ilmenite-type ZnTiO3 (R-3), Ag substituting for Zn, 1 in 8 by r²SCAN+D3(BJ)-ATM => substitution energy 4.04 eV
thortveitite-type In₂Si₂O₇, substitutional Zr on the In site, 1/8 substitution by MS0 (remark: doubtful: it includes the strain energy of another functional's geometry) => substitution energy -3.54 eV
AlCsTe₂ (#15), substitutional P on the Te site, 1/24 substitution by PET-OMat-S (machine-learned potential) => substitution energy 1.29 eV
MoNbSe₂Te₂ (#187), substitutional Fe on the Nb site, 1/4 substitution by GGA-PBEsol (remark: doubtful: it includes the strain energy of another functional's geometry) => substitution energy 2.01 eV
CuAg₅ (#38), substitutional Li on the Cu site, 1/6 substitution by GGA-PBEsol => substitution energy -0.85 eV
hexagonal perovskite NiBaO₃, substitutional vanadium on the Ni site, 1/6 substitution by r²SCAN (remark: doubtful) => substitution energy -4.83 eV
InNi₅Se (#123), substitutional S on the Se site, 1/4 substitution by r²SCAN => substitution energy -0.66 eV
AlIn₅As₄Sb₂ (#1), substitutional Se on the Sb site (next to 1 Al and 3 In), 1/4 substitution by HSE (remark: doubtful: it includes the strain energy of another functional's geometry) => substitution energy -0.19 eV
Cu₂Rb₃CsP₂ (#6), substitutional Ba on the Cs site, 1/4 substitution by r²SCAN (remark: doubtful) => substitution energy 0.19 eV
B₅N₄P (#82), substitutional S on the N site, 1/16 substitution by AM05 (remark: doubtful: it includes the strain energy of another functional's geometry) => substitution energy 5.05 eV
Ag₂CoSc₆ (#38), substitutional Zr on the Sc site (site 2 of 4), 1/18 substitution by r²SCAN+rVV10 => substitution energy -0.07 eV
BaSr2Zn (C2/m), In substituting for Zn, 1 in 8 by r²SCAN => substitution energy -0.80 eV
Ni₄ScMg (#216), substitutional Zn on the Ni site, 1/16 substitution by PET-OMat-S (machine-learned potential) => substitution energy -0.01 eV
Ti2Co3Ni (R-3m), Sc substituting for Ti, 1 in 8 by HSE (remark: doubtful: it includes the strain energy of another functional's geometry) => substitution energy -10.17 eV
1T-TiS₂, substitutional Si on the Ti site, 1/9 substitution by vdW-DF3-opt2 => substitution energy 2.91 eV
MgB4 (Pnma), Be substituting for Mg, 1 in 8 by TM (remark: doubtful: it includes the strain energy of another functional's geometry) => substitution energy 1.62 eV
Ni₄Ta₅P₄ (#2), substitutional Al on the Ni site, 1/8 substitution by r²SCAN => substitution energy 0.93 eV
tetragonal zircon VBiO₄, substitutional P on the O site, 1/24 substitution by r²SCAN => substitution energy 5.80 eV
Na5CuO2S (P4/mmm), Mg substituting for Cu, 1 in 4 by WC (remark: doubtful: it includes the strain energy of another functional's geometry) => substitution energy -0.63 eV
GaHf₅Sb₃ (#193), substitutional Pb on the Sb site, 1/12 substitution by GGA-PBEsol => substitution energy 0.93 eV
Zn₅Hg₂Se₂Te₅ (#1), substitutional Bi on the Hg site (next to 4 Te), 1/4 substitution by GGA-PBEsol => substitution energy 1.39 eV
chalcopyrite AlAgS₂, substitutional Hg on the Ag site, 1/8 substitution by PET-OMAD-S (machine-learned potential) => substitution energy 0.84 eV
Sb2S2Te (R3m), Bi substituting for Sb (next to 3 S and 3 Te), 1 in 14 by rVV10 => substitution energy -0.24 eV
WC-type WN, substitutional Ti on the W site, 1/18 substitution by HSE => substitution energy -4.77 eV
AlGa₂PAs₂ (#5), substitutional Pb on the Al site, 1/6 substitution by HSE (remark: doubtful: it includes the strain energy of another functional's geometry) => substitution energy 2.67 eV
Zn₂PdMg₅ (#69), substitutional Co on the Pd site, 1/8 substitution by GGA-PBEsol => substitution energy 2.40 eV
Nb3Ir (Pm-3n), Sb substituting for Nb, 1 in 24 by GGA-PBEsol => substitution energy 0.55 eV
Cu2PdGeSe4 (I-42m), Sb substituting for Se, 1 in 16 by GGA-PBEsol => substitution energy 0.50 eV
Zn₃Pt (#59), substitutional Pd on the Pt site, 1/8 substitution by r²SCAN => substitution energy 0.26 eV
Ti5Se4 (I4/m), Si substituting for Ti (12-fold site), 1 in 15 by PET-OMat-S (machine-learned potential) => substitution energy 1.19 eV
CuNiCo₄ (#174), substitutional Mn on the Cu site, 1/6 substitution by PET-OMat-S (machine-learned potential) => substitution energy -0.21 eV
Sc2ZrGa2 (P4/mbm), Zn substituting for Ga, 1 in 12 by r²SCAN => substitution energy 0.78 eV